Simulation summary

| Compound | System | Theory | α minus β electron population on the first reactant's atoms |
|---|---|---|---|
| reactant complex for gas-phase abstraction from Ti(CH3)Cl3 by NH2 to give Ti(CH2)Cl3 and NH3 | S = 1/2 | ωB97X-D3(BJ) | 0.48 |
| transition state of the gas-phase ligand exchange Cu(dmap)2 + Al(CH3)3 → Cu(dmap)(CH3) + Al(dmap)(CH3)2 | doublet path; dmap: 1-dimethylamino-2-propoxide | ωB97X-D3(BJ) | 0.84 |
| transition state of the gas-phase silylation MoH2(EtCp)2 + SiH4 → MoH2(EtCp)(SiH3) + EtCpH | triplet path; EtCpH: 1-ethylcyclopentadiene | ωB97X-D3(BJ) | 1.92 |